Calculated properties

Task: estimate the DFT-HSE06 result for Ba3NI3 (space group C2/m).
Answer: calculated Eg^dir 2.86 eV, calculated energy gap including spin-orbit interaction 2.73 eV and calculated SOC-corrected minimum direct gap 2.83 eV

Q: What does DFT-HSE06 give for Sr2Eu2Sb2O (space group I4/mmm, no. 139)?
A: The calculated Eg^dir is 0.73 eV.

Q: What does r2SCAN+U give for BaNi2(AsO4)2 (space group R-3, no. 148)?
A: The stiffness matrix element C15 is 1.0 GPa.

Task: estimate the DFT-r2SCAN result for CaGe (space group Cmcm, no. 63).
Answer: mean atoms-in-molecules (AIM) basin volume for Ca 15.3 Å^3 and mean atoms-in-molecules (AIM) basin volume for Ge 34.0 Å^3

Q: What does DFT-r2SCAN give for CrMnCoGe (space group F-43m, no. 216)?
A: The atomic volume is 12.7 A^3/atom.

Task: estimate the DFT-HSE06 result for Rb4CuAuAs2 (space group C2/m, no. 12).
Answer: calculated band gap 1.73 eV

Task: estimate the DFT-r2SCAN result for NdCo2Ge2 (space group I4/mmm).
Answer: largest local spin moment inside an atomic sphere, neglecting 4f moments 1.09 Bohr magnetons

Task: estimate the r2SCAN+rVV10 result for Y4CuTe3 (space group Cmmm, no. 65).
Answer: C_abs/V of a small sphere in water (400–700 nm) 16 μm²/μm³ and C_abs/V of a small sphere in water (700–1350 nm) 13 μm²/μm³

Q: What does r2SCAN+U give for Ag3MnCl2F6 (space group C2/m)?
A: The mean atoms-in-molecules (AIM) basin volume for Ag is 17.9 Å^3, the mean atoms-in-molecules (AIM) basin volume for Mn is 6.3 Å^3, the mean atoms-in-molecules (AIM) basin volume for Cl is 24.5 Å^3 and the mean atoms-in-molecules (AIM) basin volume for F is 13.4 Å^3.

Task: estimate the DFT-HSE06 result for RbPbPdF6 (space group Imma).
Answer: calculated band gap 3.03 eV

Q: What does DFT-r2SCAN give for CaRhIn4 (space group Pmma, no. 51)?
A: The CIELAB lightness is 84, the CIELAB red-green coordinate a* is -1, the CIE 1976 b* coordinate is 3 and the chroma C* is 3.

Q: What does DFT-r2SCAN give for Y6Ga2O (space group P2_1/c, no. 14)?
A: The mean atoms-in-molecules (AIM) basin volume for Y is 22.2 Å^3, the mean atoms-in-molecules (AIM) basin volume for Ga is 38.2 Å^3 and the mean atoms-in-molecules (AIM) basin volume for O is 14.5 Å^3.

Q: What does r2SCAN+rVV10 give for AgAuI2Cl2 (space group C2/c)?
A: The per-atom electron population of the occupied Ag(4d) states is 9.9, the mean energy of the filled silver 4d states measured from the valence band edge is -2.23 eV, the per-atom electron population of the occupied Au(5d) states is 9.2, the mean energy of the filled gold 5d states measured from the valence band edge is -4.22 eV, the per-atom electron population of the occupied I(5p) states is 5.2 and the mean energy of the filled iodine 5p states measured from the valence band edge is -1.98 eV.

Q: What does DFT-r2SCAN give for AgPS (space group Pnma, no. 62)?
A: The electron band mass is 0.45 m₀.

Q: What does DFT-r2SCAN give for double perovskite LiNd2IrO6?
A: The stiffness matrix element C44 is 85.8 GPa, the stiffness matrix element C55 is 59.1 GPa, the stiffness matrix element C66 is 65.4 GPa, the stiffness matrix element C15 is 12.7 GPa, the stiffness matrix element C25 is -4.6 GPa and the stiffness matrix element C35 is -4.3 GPa.

Q: What does r2SCAN+U shifted to the HSE06 gap give for TlFePaO5 (space group P-1, no. 2)?
A: The n∞ is 2.55, the ε∞ is 6.52, the n at 589 nm is 2.54, the long-wavelength birefringence is 0.650, the refractive-index anisotropy at 589 nm is 0.870 and the threshold energy for direct absorption of 1 per micrometer is 1.28 eV.

Q: What does DFT-r2SCAN give for V3Ru2Ga2 (space group R-3m, no. 166)?
A: The atomic volume is 13.6 A^3/atom.

Task: estimate the DFT-r2SCAN result for SrCa3Ir (space group C2/m).
Answer: hyperbolic bandwidth 0.00 eV and average interband ε₂ between 800 and 2500 nm 31

Q: What does DFT-r2SCAN give for Sc4AuGa3 (space group P4/mmm, no. 123)?
A: The mean atoms-in-molecules (AIM) basin volume for Sc is 11.9 Å^3, the mean atoms-in-molecules (AIM) basin volume for Au is 28.0 Å^3 and the mean atoms-in-molecules (AIM) basin volume for Ga is 25.2 Å^3.

Task: estimate the r2SCAN+rVV10 result for Tl3InPu2Te6 (space group C2/m, no. 12).
Answer: mean net atomic charge of Tl from Bader analysis 0.47 e, mean net atomic charge of In from Bader analysis 0.94 e, mean net atomic charge of Pu from Bader analysis 1.59 e and mean net atomic charge of Te from Bader analysis -0.92 e

Q: What does DFT-r2SCAN give for Zn2Al (space group I4/mmm, no. 139)?
A: The wavelength at the reflectance minimum is 580 nm and the reflectivity at the dip is 73 %.

Q: What does DFT-r2SCAN give for HfTa3N6 (space group P2_1/m, no. 11)?
A: The bare Drude plasma energy is 1.92 eV, the smallest principal Drude plasma energy ħω_p is 1.33 eV, the lowest bulk plasmon energy is 16.20 eV, the αs (opaque sample) is 67 %, the luminous transmittance of a 10 nm thick film is 54 % and the hyperbolic bandwidth is 0.00 eV.

Task: estimate the DFT-r2SCAN result for Cs3Ca2CdF9 (space group P-3m1).
Answer: ab-plane effective electron mass 0.68 m₀ and electron effective mass along c 0.69 m₀

Q: What does r2SCAN+rVV10 give for RbTaS3 (space group P2_1/m, no. 11)?
A: The atomic volume is 26.8 A^3/atom.